DFT results

* Li2PbMnCl6 (space group P-1), spins 120° spiral: DFT-PBEsol maximum spin magnetic moment on a single atom 4.276 μ_B, energy relative to the ferromagnetically initialized state -4.091 meV per Mn atom
* Nb₂RuIrO₈ (space group Imm2): hybrid DFT (HSE06) maximum spin magnetic moment on a single atom 0.808 μ_B